Calculated properties

Within r²SCAN on HSE06 geometries, Na_{Zn}-Cu_{Zn} in ZnO (charge -1, spin 1/2, about Cs symmetry, nucleus: Na with 4 O at 2.18 to 2.22 Å, part of the defect, 3.11 Å from the atom with the most spin) is found to have a quadrupole coupling eQVzz/h of ²³Na of -0.45 MHz and a net spin on the atom (in its Voronoi cell) of 0.001 electrons.